DFT results

With MS-B86bl, we obtain for PdAuCu2In4Sn8 (C2/m) (remark: doubtful: it includes the strain energy of another functional's geometry) an energy of mixing from AuCuIn2Sn4 and PdCuIn2Sn4 in the P2/m structure of -0.243 meV/atom.